| compound | case | method | remark | deformation energy of the surface [eV] | deformation energy of the adsorbate [eV] | interaction energy of the deformed adsorbate and surface [eV] | nonlocal dispersion term of the adsorption energy [eV] |
|---|---|---|---|---|---|---|---|
| Hf(OEt)4 adsorbed on amorphous SiO2 with 4.1 Si-CH3 per nm² | coverage 0.34 per nm², intact | r2SCAN+rVV10 | one small patch, and a learned potential made the glass | 0.06 | 0.25 | -1.26 | -0.69 |